Calculated properties

Task: estimate the revTPSS result for ordered Mg0.5Zn0.5Se (space group #156) ((0001) biaxial strain, ε_∥ = -1.5%, ε_⊥ = 0).
Answer: reciprocal of the direction-averaged inverse hole effective mass 0.375 m0, energy difference ΔE with respect to the unstrained lattice 6.537 meV per atom and mean in-plane stress (negative in compression) -1.972 GPa

Task: estimate the PBE+D3 result for ordered Cd0.5Zn0.5Se (space group #115) (-3% uniaxial strain parallel to [001]).
Answer: average volume per atom 25.6 Å3/atom